DFT-HSE06 predicts that N on O's site next to N on O's site in rutile GeO2 (P42/mnm) (charge -1, spin 1/2, about C1 symmetry, nucleus: Ge with 5 O at 1.89 to 1.90 Å and 1 N at 1.92 Å, 1.92 Å from the atom with the most spin) (remark: the isotropic part lacks core polarization) has a ⁷³Ge principal hyperfine coupling constant of smallest magnitude of 15.2 MHz, an intermediate-magnitude principal value of the ⁷³Ge hyperfine tensor of 15.4 MHz and a ⁷³Ge A-tensor eigenvalue of largest magnitude of 16.6 MHz.

DFT-HSE06 predicts that a single vacancy paired with an interstitial F atom in α-germanium (at the measured lattice, charge -1, spin 1, about Cs symmetry, nucleus: Ge with 4 Ge at 2.45 Å, 2.45 Å from the atom with the most spin, mean of 2 alike) (remark: the ground state is unsure; probably depends on the cell's size; the isotropic part lacks core polarization) has a ⁷³Ge principal hyperfine coupling constant of smallest magnitude of -4.19 MHz, an intermediate-magnitude principal value of the ⁷³Ge hyperfine tensor of -4.60 MHz and a ⁷³Ge A-tensor eigenvalue of largest magnitude of -7.84 MHz.

DFT-HSE06 gives Co replacing Si in zinc-blende SiGe (an ordered alloy, charge 0, spin 1/2, about C3v symmetry, nucleus: Ge with 3 Si at 2.39 to 2.41 Å and 1 Co at 2.40 Å, 2.4 Å from the atom with the most spin, mean of 3 alike) (remark: may be spin-contaminated; the isotropic part lacks core polarization) a ⁷³Ge principal hyperfine coupling constant of smallest magnitude of 13.6 MHz, an intermediate-magnitude principal value of the ⁷³Ge hyperfine tensor of 14.2 MHz and a ⁷³Ge A-tensor eigenvalue of largest magnitude of 44.5 MHz.